Simulation summary

| Crystal | Case | Functional | Remark | Arrhenius activation energy of desorption of the gaseous product (250 °C) [eV] | Log10 of the rate constant of desorption of the gaseous product in s⁻¹ (250 °C) |
|---|---|---|---|---|---|
| bare Ru(0001) surface | reaction C3H8ClSi* + H2O → SiMe3Cl + OH* at a full inhibitor layer of chlorotrimethylsilane (bound by SiMe3Cl → SiC3H8Cl* + ½ H2; 2.5 per nm²), 1.57 nm² supercell, gas pressure 10 Pa | transition-state theory on rev-vdW-DF2//r2SCAN+rVV10 | r2SCAN+rVV10 missed its lab check on layers' densities and losses; other bonds change too; some of the layer's molecules broke further as it was packed | 0.58 | 10.6 |
| O-terminated TiN(111) with 1 ML O on the sites of the next N layer and H on 1/3 of the O atoms | reaction C5H13O3Si* + H2O → C5H14O3Si + OH* at a full inhibitor layer of trimethoxy(propyl)silane (bound by Si(nPr)(OMe)3 + H* → SiC5H13O2* + CH4O; 1.8 per nm²), 1.62 nm² supercell, gas pressure 10 Pa | transition-state theory on rev-vdW-DF2//r2SCAN+rVV10 | r2SCAN+rVV10 missed its lab check on layers' densities and losses | 1.44 | 4.7 |